Calculated properties

r²SCAN+rVV10 run on clean Mo(110) surface, band of the C-H stretch of CH3 bonded to Mo and Si (the 3rd highest in wavenumber of 3 such; one mode per cell) at the reacting site before the step F* + SiMe3* → SiMe3F (earlier: SiMe3F dissociates at its bond to F), cell area 1.1 nm² finished: mean length of the stretching bonds = 1.128 Å, Cartesian force constant between the bond's two atoms (along the bond) = 20.9 eV/Å²
r²SCAN on HSE06 geometries run on carbon (Fd-3m), substitutional S impurity (SC), charge +1, spin 1/2, about C3v symmetry, nucleus: C with 3 C at 1.52 to 1.53 Å and 1 S at 1.82 Å, 1.82 Å from the atom with the most spin finished: net spin on the atom (in its Voronoi cell) = 0.142 electrons
r²SCAN on HSE06 geometries run on sapphire (aluminium oxide), C-Mg pair (CAl–MgAl), charge -1, spin 1/2, about C1 symmetry, nucleus: Mg with 6 O at 1.94 to 2.10 Å, part of the defect, 2.96 Å from the atom with the most spin (remark: the isotropic part lacks core polarization) finished: isotropic ²⁵Mg hyperfine coupling a = -0.50 MHz, axial ²⁵Mg hyperfine coupling b (A∥ = a + 2b) = -0.18 MHz
PBEsol run on α-cristobalite SiO2(101) slab bearing 4.9 single silanols (≡Si-OH) per square nanometer of surface, band of the Si-O stretch of O bonded to Hf and Si (mixed with the Hf-O stretch of O bonded to Hf and Si; motion of the slab's own bonds; one mode per cell) at the reacting site after the step O-HfCl3* + glycol → O-HfCl2(OCH2CH2OH)* + HCl (earlier: HfCl4 binds at O-H and loses Cl as HCl), cell area 1.6 nm² (remark: another conformer than in r2SCAN+rVV10; the product may have lower forms) finished: mean length of the stretching bonds = 1.626 Å
r²SCAN-D4/SMD//B3LYP-D4 run on the aqueous cleavage of the Si-P bond of Si(OH)3-PH2 (a cluster model of phosphorus-doped silicon) by OH⁻, 3 further explicit waters, etchant at 1 mol/L, associative path (remark: this method missed its lab check) finished: Gibbs energy barrier at 25 °C (largest rise from the reactants or any minimum reached first) = 55.4 kJ/mol, log10 of the Eyring rate per bond in s⁻¹ (25 °C, 1 mol/L of etchant) = 3.1
r²SCAN molecular dynamics run on initially bare Si(100), with buckled dimers (p(2×2)), after adding 13.5 F per nm², one impact of a neutral 15 eV Ar atom, incident along the normal, aimed at a point 0.1 Å from the highest Si atom, on a line that passes 1.30 Å from F 0.8 Å above the top and 1.50 Å from F 0.6 Å above the top, slab at 0 K, depths below the host's highest atom, negative above it (remark: the total energy wasn't well conserved; one trajectory, not a mean) finished: gain in potential energy (at 1.3 fs) = -0.03 eV, gain in potential energy (at 8.9 fs) = 0.14 eV, gain in potential energy (at 16.6 fs) = 1.61 eV, gain in potential energy (at 26.3 fs) = 6.59 eV, gain in potential energy (at 30.1 fs) = 7.78 eV, gain in potential energy (at 52.3 fs) = 5.45 eV
RPBE on r²SCAN geometries run on rhodium silicide (Pnma), Si-site K (KSi), chemical potentials bounded by the elemental phases or spontaneous vacancy formation, competing compounds not considered (remark: not checked against measurements) finished: solution energy (Rh-rich, K from bulk K) = 4.10 eV, solution energy (Si-rich, K from bulk K) = 5.68 eV
r²SCAN with semicore states run on amorphous In-Ga-O with In:Ga = 1:5, O atom (bonded to 3 Ga at 1.85 to 1.95 Å), pristine structure from quench run 7 (remark: such values missed their lab check; a learned potential made the glass) finished: quadrupole coupling C_Q of ¹⁷O = 6.59 MHz
a mean-field microkinetic model on RPBE//rev-vdW-DF2 (worse than guessing on published processes) run on thermal ALD of Ru on Ru(10-11) from Ru(PhEt)(chd), then O3, doses: 10 Pa for 2 s then 100 Pa for 10 s, with 5 s purges, PhEt: ethylbenzene, chd: 1,3-cyclohexadiene (remark: this model missed its lab check; the model has no sink for the precursor's carbon, so any that stays limits growth; saturation is unsure, as dense layers rebuild the surface; etching; that may be false, as this functional puts deposition too far uphill; etching may be this functional's error) finished: net Ru growth per cycle (400 °C) = -0.43 atoms/nm²
r2SCAN run on ordered Ga0.75Al0.25P (P-43m), Ga-site W (WGa), atomically ordered alloy finished: distance from the W atom to its nearest neighbour, P (charge +1) = 2.38 Å, displacement of the W atom from the lattice site (charge +1) = 0.01 Å, distance from the W atom to its nearest neighbour, P (charge 0) = 2.36 Å, displacement of the W atom from the lattice site (charge 0) = 0.01 Å, distance from the W atom to its nearest neighbour, P (charge -1) = 2.35 Å, displacement of the W atom from the lattice site (charge -1) = 0.01 Å
PBEsol run on palladium monosilicide (Pnma), C-vacancy pair (C_i–V_Si) (remark: not checked against measurements; a lower pair with a displaced host atom isn't counted; only metastable, as the same atoms are lower as a pair) finished: formation energy relative to that of C's most stable site (extreme Pd-rich limit, where a native defect costs no energy) = 0.24 eV, formation energy relative to that of C's most stable site (extreme Si-rich limit, where a native defect costs no energy) = 3.45 eV, formation energy relative to that of C's most stable site (chemical potentials midway between their two extremes) = 1.85 eV
RPBE//rev-vdW-DF2 run on reaction Si2Cl6* → 2 SiCl3* on Si-terminated tetragonal MoSi2(112) precovered with 16.9 Si per nm², surface cell area 1.24 nm² (remark: the surface itself rearranges; the layer rearranges into a lower form than its reference; the layer has a lower arrangement that the search missed; counts from the reactant's rearranged layer; a lower path, on which other bonds change too, may exist; DFT didn't follow the whole path; the reactant is unbound in this method, so this means little) finished: activation barrier from the adsorbed reactant = 1.08 eV
HSE06 run on magnesia, Sc-Sc pair (ScMg–ScMg), lowest formation energy configuration for each q (remark: the supercell may bias an open shell's anisotropy; not checked against measurements) finished: change in formation energy at a hydrostatic volume change of -1.5% (charge 0) = 173 meV, change in formation energy at a hydrostatic volume change of +1.5% (charge 0) = -165 meV, change in formation energy at -2% biaxial strain in the (001) plane in the most favourable orientation (charge 0) = 338 meV, change in formation energy at +2% biaxial strain in the (001) plane in the most favourable orientation (charge 0) = -277 meV, change in formation energy at -1% strain under uniaxial stress along [110] in the most favourable orientation (charge 0) = 30 meV, change in formation energy at +1% strain under uniaxial stress along [110] in the most favourable orientation (charge 0) = -109 meV
rev-vdW-DF2 run on Nb_4 cluster on the clean m-HfO2(-111) surface, lowest total energy among the structures sampled, no cluster-surface reaction (remark: the same calculation in r2SCAN+rVV10 missed its lab check; rests on an intact structure that is metastable against reacting with the surface) finished: binding energy per atom against isolated adatoms (positive if bound) = 2.33 eV, energy to detach one atom as an isolated adatom = 2.84 eV
r2SCAN run on unbroken Si–Si bond near the interface of SiO2 with relaxed Si0.5Ge0.5(001), 0.7 Å into the Si0.5Ge0.5 from interface 2, total charge 0, reaction: Si-Si + H2 → Si-H + H-Si (remark: one path at one site in one model; not checked against measurements) finished: energy of the initial state relative to the neutral site alone and H2 in the gas = 0.26 eV, energy of the transition state relative to the neutral site alone and H2 in the gas = 2.25 eV, energy of the final state relative to the neutral site alone and H2 in the gas = 1.16 eV
HSE06 + one-dimensional multiphonon theory run on wurtzite ZnO (P63mc), N on O's site next to interstitial H, net spin 1 μB at charge +3 and 0 μB at charge +2 (remark: one charge is never the lowest (negative U); the pair isn't bound at some charges; the repulsion is overstated; such values missed their lab check badly, and real capture can be far faster) finished: direct multiphonon capture cross-section at 300 K (hole capture at charge +2) = 8.2e-23 cm², direct multiphonon capture cross-section at 450 K (hole capture at charge +2) = 2.4e-21 cm², direct multiphonon capture coefficient at 300 K (hole capture at charge +2) = 7.4e-16 cm³/s, activation energy of the capture cross-section near 300 K (hole capture at charge +2) = 0.24 eV